Simulation summary

Co16MoO4(TeO6)4(TeO3)3 (P1) was studied in r2SCAN+U+rVV10, where its volume per atom equals 12.2 Å³/atom. Zn3(IO6)(IO3) (R3, rhombohedral) was studied in r2SCAN meta-GGA, where its volume per atom equals 12.6 Å³/atom. Within r2SCAN+U, La3Bi5O12 (P1) is found to have a volume per atom of 18.3 Å³/atom. Within r2SCAN+rVV10, Na2Li2MgB4 (P-3m1, trigonal) is found to have a volume per atom of 14.6 Å³/atom. Within r2SCAN+rVV10, Sr5PtBi3 (P6_3/mcm, hexagonal) is found to have a volume per atom of 34.4 Å³/atom. Within r2SCAN meta-GGA, CoRuAlSi (P4/nmm) is found to have a volume per atom of 11.8 Å³/atom. Within GGA-PBEsol, BaSc4Ir3Zn (P4/nmm) is found to have a volume per atom of 20.3 Å³/atom. Within r2SCAN meta-GGA, LiAgBeSiS4 (I-4, tetragonal) is found to have a volume per atom of 18.5 Å³/atom. Within r2SCAN+rVV10, ordered K0.5Na0.5F (P6_3/mmc, hexagonal) is found to have a volume per atom of 14.9 Å³/atom. Within r2SCAN meta-GGA, Ir12Zn12B (Cm, monoclinic) is found to have a volume per atom of 13.7 Å³/atom. Rb2Ir3Pt7Si5 (C2) was studied in GGA-PBEsol, where its volume per atom equals 18.2 Å³/atom. Within r2SCAN meta-GGA, ThFeSn (F-43m, cubic) is found to have a volume per atom of 24.3 Å³/atom. Sc2NCl2 (R-3m, rhombohedral) was studied in r2SCAN+rVV10, where its volume per atom equals 17.0 Å³/atom. Within r2SCAN+U+rVV10, maricite-type AgMnVO4 is found to have a volume per atom of 12.3 Å³/atom. Al3SbI6 (P21) was studied in r2SCAN+rVV10, where its volume per atom equals 38.7 Å³/atom. BaMn4FeGeP2 (P4/mmm, tetragonal) was studied in r2SCAN meta-GGA, where its volume per atom equals 17.6 Å³/atom.